Simulation summary

* gaseous CoBr(CO)⁻, doublet, anion of: bromo(carbonyl)cobalt: ωB97X-D3(BJ) cobalt–bromine distance 2.319 Å, cobalt–carbon distance 1.685 Å, angle between the Co–Br and Co–C bonds 180 deg